According to r2SCAN ΔSCF on r2SCAN+rVV10 geometries, a surface Mo atom (bonded to O and 10 Mo, and to O of the adsorbate; 1.1 Å below the adsorbate-free surface's top heavy atom) beside intact adsorbed EtCOOH on Mo(110)-(2×1) with 0.5 ML of O in threefold hollow sites (0.89 nm⁻² coverage) (remark: its lab check passed, but had no case like this) has a Mo 3d5/2 binding energy (referenced to the Fermi level, calibrated to one measured line) of 228.19 eV, a ΔBE(Mo 3d5/2) vs. the substrate peak of 0.30 eV, a Mo 3d5/2 core-level shift excluding final-state screening, relative to the same line of the substrate of 0.43 eV and a Mo 3d5/2 XPS shift due to final-state effects, measured from the substrate's own peak of -0.13 eV.

According to RPBE ΔSCF on r2SCAN+rVV10 geometries, a Mo atom (in F5Mo; bonded to 5 F, and to Rh of the surface) of the adsorbed product of the step MoF6 → MoF5* + F* on bare Rh(111) surface (1.01 nm⁻² coverage) (remark: its lab check passed, but had no case like this; its calibration, in a metal, may not carry over; the product may have lower forms; less sure for a transition metal in a compound) has a Mo 3d5/2 binding energy (referenced to the Fermi level, calibrated to one measured line) of 230.25 eV.